Simulation summary

Calculations on SiSnTe [P4/nmm, tetragonal] (biaxial ε∥ = +2.4%, (001) plane) with rev-vdW-DF2 yield a density of states within about 0.2 eV of the Fermi level of 0.465 states/eV per atom and a mean in-plane stress, positive in tension of 2.265 GPa. Calculations on N4Nb2TaZr [Cm, monoclinic] with MACE-MPA-0 (machine-learned potential) (remark: without LO-TO splitting) yield a highest zone-center phonon frequency of 497 cm-1. With GFN1-xTB (tight binding), we obtain for Al6AsP5 [Cm, monoclinic] a shear modulus (Hill average) of 36.60 GPa, a Young's modulus (Hill average) of 93.40 GPa, a Poisson's ratio (Hill average) of 0.276, a Vickers hardness (empirical estimate) of 5.527 GPa, a longitudinal speed of sound in a polycrystal of 6.842 km/s and a transverse speed of sound in a polycrystal of 3.807 km/s. With GGA-PBEsol, we obtain for ordered Hf0.25Ti0.75Si2 [Amm2, orthorhombic] (biaxial ε∥ = -1%, (100) plane) a volume of 14.3 Å³/atom. Calculations on AgCs2F6Sc [Fm-3m, cubic] with MACE-MPA-0 (machine-learned potential) yield a longitudinal speed of sound in a polycrystal of 2.890 km/s, a transverse speed of sound in a polycrystal of 1.079 km/s and an elastic Debye temperature of 136.4 K. With GGA-PBEsol, we obtain for α-gallium mononitride (at 8 GPa) a static dielectric constant of 9.8. When GaN (wurtzite, P63mc) at ambient pressure is measured, the static permittivity is 8.9 (298 K). Calculations on GeSbScTe4 [Cmme, orthorhombic] (biaxial ε∥ = +1.6%, (001) plane) with GGA-PBE yield a lattice constant a of 8.598 Å, a lattice constant b of 12.02 Å, a lattice constant c of 8.493 Å, a density of 5.673 g/cm³, a mean distance to the nearest neighbour of 2.993 Å and a shortest distance from Sc to its first shell of neighbours of 2.984 Å. With GGA-PBE, we obtain for AgCl3Li2 [Immm, orthorhombic] (biaxial ε∥ = +1.6%, (100) plane) a mean electron effective mass of 0.44 m_e. With r²SCAN, we obtain for Ba3HfO9Sn2 [P4/mmm, tetragonal] a volume of 14.2 Å³/atom. With MACE-MPA-0 (machine-learned potential), we obtain for Ca2HfO6Ru [I4/m, tetragonal] a lowest optical phonon at the zone centre (negative if imaginary) of -130.4 cm⁻¹. Calculations on WMo [Cmmm] (-0.75% biaxial strain in the (010) plane) with PW91 yield a theoretical band gap of 0.00 eV. With PET-OMat-S (machine-learned potential), we obtain for Nb2TaW3 [C2/m, monoclinic] a formation energy of -0.05 eV/atom. Calculations on Al2InN4Sc [P3m1, trigonal] (at 4.5 GPa) with GGA-PBEsol yield a lowest optical phonon at the zone centre (negative if imaginary) of 71.06 cm⁻¹, a mean electronic relative permittivity of 5.905 and a long-wavelength refractive index (mean over directions) of 2.430. With DFT-LDA, we obtain for ordered Zn0.5Cd0.5O [P4/mmm, tetragonal] (biaxial ε∥ = +3.6%, (100) plane) a theoretical band gap of 0.00 eV. Calculations on In2AlAsSb2 [P3m1] (+2% biaxial strain in the (0001) plane) with DFT-LDA yield an energy relative to the unstrained cell of 8.004 meV/atom and a mean in-plane stress, positive in tension of 2.060 GPa. Calculations on FeNiPt [P3m1, trigonal] (biaxial ε∥ = -0.5%, (0001) plane) with r²SCAN yield a net magnetic moment of 1.35 μB/atom.